Within GGA-PBEsol, Ni6Al5Ge in Cmmm is found to have an electronic DOS in a window of about ±0.4 eV centered on the Fermi energy of 0.400 states/eV per atom.